DFT results

compound & space group & theory & result \\
\hline
Ge1 Ru2 Y3 & P4/mmm, no. 123 & r2SCAN & Y-4d N(E$_{F}$) per eV per Y atom 0.27; Ru-4d N(E$_{F}$) per eV per Ru atom 0.44; Ge-4s N(E$_{F}$) per eV per Ge atom 0.030; Ge-4p N(E$_{F}$) per eV per Ge atom 0.25 \\
Ag4 Al2 Zn5 & P2/m, no. 10 & r2SCAN & unscreened free-carrier plasma energy ħω_p 6.09 eV; lowest principal unscreened plasma frequency 5.95 eV; position of the lowest plasmon resonance 11.52 eV; negative of the ratio of the real to the imaginary part of the permittivity at 633 nm 0.78; solar absorptance of an opaque sample 23 %; daylight transmission at 10 nm thickness 15 % \\